We ran r²SCAN on Y3Ni2Al6 (Im-3m) and found that its n(Y 4d) per atom summed over filled states is 2.2, its occupied Y 4d band center relative to the Fermi level is -1.68 eV, its n(Ni 3d) per atom summed over filled states is 8.8, its occupied Ni 3d band center relative to the Fermi level is -2.20 eV, its n(Al 3p) per atom summed over filled states is 2.3 and its occupied Al 3p band center relative to the Fermi level is -3.39 eV.
When La4Ru2In (P1) is calculated with r²SCAN, the n(In 5s) per atom summed over filled states is 1.2, the occupied In 5s band center relative to the Fermi level is -5.58 eV, the n(In 5p) per atom summed over filled states is 2.2 and the occupied In 5p band center relative to the Fermi level is -1.53 eV.
We ran r2SCAN+rVV10 on K6ZnP5 (Pmmn) and found that its n(K 3p) per atom summed over filled states is 6.0, its occupied K 3p band center relative to the Fermi level is -15.08 eV, its n(Zn 3d) per atom summed over filled states is 10, its occupied Zn 3d band center relative to the Fermi level is -7.24 eV, its n(P 3p) per atom summed over filled states is 4.2 and its occupied P 3p band center relative to the Fermi level is -2.63 eV.
We ran r²SCAN on ZrRu5Al4 (P4/mmm) and found that its n(Zr 4d) per atom summed over filled states is 2.9, its occupied Zr 4d band center relative to the Fermi level is -2.68 eV, its n(Ru 4d) per atom summed over filled states is 7.5, its occupied Ru 4d band center relative to the Fermi level is -2.11 eV, its n(Al 3p) per atom summed over filled states is 2.0 and its occupied Al 3p band center relative to the Fermi level is -3.57 eV.
We ran r2SCAN+U on Ba3Er2Cu2PtO10 (C2/m) and found that its n(Pt 5d) per atom summed over filled states is 7.7, its normalized first moment of the occupied Pt 5d projected density of states about the VBM is -3.69 eV, its n(O 2p) per atom summed over filled states is 5.1 and its normalized first moment of the occupied O 2p projected density of states about the VBM is -2.49 eV.
When Y4Ni11In20 (C2/m) is calculated with r²SCAN, the n(In 5p) per atom summed over filled states is 2.2 and the occupied In 5p band center relative to the Fermi level is -3.36 eV.
When C15H16N2O3 (P-1) is calculated with r2SCAN+rVV10, the n(C 2p) per atom summed over filled states is 2.7, the normalized first moment of the occupied C 2p projected density of states about the VBM is -5.31 eV, the n(H 1s) per atom summed over filled states is 0.7, the normalized first moment of the occupied H 1s projected density of states about the VBM is -5.71 eV, the n(O 2p) per atom summed over filled states is 4.6 and the normalized first moment of the occupied O 2p projected density of states about the VBM is -3.71 eV.
When YPt4ZnAl2 (R-3m) is calculated with r²SCAN, the n(Al 3p) per atom summed over filled states is 2.3 and the occupied Al 3p band center relative to the Fermi level is -3.99 eV.
When Ca4NiSn8 (Pmm2) is calculated with r²SCAN, the n(Ni 3d) per atom summed over filled states is 9.0, the occupied Ni 3d band center relative to the Fermi level is -2.16 eV, the n(Sn 5s) per atom summed over filled states is 1.6, the occupied Sn 5s band center relative to the Fermi level is -7.09 eV, the n(Sn 5p) per atom summed over filled states is 3.0 and the occupied Sn 5p band center relative to the Fermi level is -2.44 eV.
We ran r²SCAN on NiRhSn2 (Pnnm) and found that its n(Sn 5p) per atom summed over filled states is 2.5 and its occupied Sn 5p band center relative to the Fermi level is -3.24 eV.
When SrFe(PO4)F2 (P21/c) is calculated with r2SCAN+U, the n(Fe 3d) per atom summed over filled states is 5.6, the normalized first moment of the occupied Fe 3d projected density of states about the VBM is -6.10 eV, the n(P 3p) per atom summed over filled states is 1.0, the normalized first moment of the occupied P 3p projected density of states about the VBM is -4.89 eV, the n(O 2p) per atom summed over filled states is 5.1 and the normalized first moment of the occupied O 2p projected density of states about the VBM is -2.67 eV.
We ran r2SCAN+U on MoSb4O12 (I4/mmm) and found that its n(O 2p) per atom summed over filled states is 5.0 and its normalized first moment of the occupied O 2p projected density of states about the VBM is -2.54 eV.